Calculated properties

- AlBN2 (Pmc21), +3% uniaxial strain along [100], other dimensions held: LDA calculated direct band gap 4.608 eV
- BaSrCaMgSi2O8 (P3m1), under uniaxial strain of -3% in the [0001] direction: PET-OMAD-S (machine-learned potential) energy relative to the unstrained structure 9.197 meV per atom, σ_uniaxial (tensile > 0) -8.095 GPa
- alpha-SnSe (Pnma): HSE calculated band gap 1.12 eV; vs measured: band gap = 0.9 eV (orthorhombic)
- CuZnS2 (P3m1), +3% biaxial strain in the (0001) plane: PET-MAD-S 1.6 (machine-learned potential) energy relative to the unstrained structure 12.64 meV per atom, average in-plane normal stress (+ tensile, − compressive) 3.494 GPa
- GeSi2 (C2/m): GW (G₀W₀@PBEsol) calculated direct band gap 1.521 eV
- InVO4 (Cmmm): GGA-PBEsol formation enthalpy -1.95 eV/atom
- Sn2ZnTe3 (P-3m1): r²SCAN calculated band gap 0.00 eV
- HfSn3O8 (Immm): GGA-PBE volume per atom 12.7 Å³/atom